Al6P4SbAs (Pm) by PET-MAD-S 1.6+D3(BJ) (machine-learned potential) → E_form -0.57 eV atom⁻¹
MgMnSSe (Pmm2) by PBE (remark: not the ground state) → E_form -0.91 eV atom⁻¹
ordered Mg0.5Zn0.5O (Pmc21) by PBE → E_form -2.03 eV atom⁻¹
lead mercury telluride (PbHgTe2) (P-4m2) by MACE-MPA-0 (machine-learned potential) → E_form -0.19 eV atom⁻¹
barium scandium hafnium oxide (BaSc2HfO6) (P4/mmm) by PBE → E_form -2.85 eV atom⁻¹
GaTeCl, sheet by LDA → E_form -0.72 eV atom⁻¹
zinc indium gallium oxide (Zn3InGaO6) (R3m) by PBE → E_form -1.57 eV atom⁻¹
ordered AlP0.2As0.8 (R3m) by PET-MAD-S 1.6 (machine-learned potential) → E_form -0.64 eV atom⁻¹
TaMoS4 (P-6m2) by r2SCAN (remark: doubtful: it includes the strain energy of another functional's geometry) → E_form -1.08 eV atom⁻¹
TaSn3Se5Te3 (Pm) by LDA → E_form -0.18 eV atom⁻¹
minrecordite (CaZnC2O6) by AM05 (remark: doubtful: it includes the strain energy of another functional's geometry) → E_form -1.84 eV atom⁻¹
SnSi4C5 (R3m) by MACE-MPA-0 (machine-learned potential) → E_form 0.02 eV atom⁻¹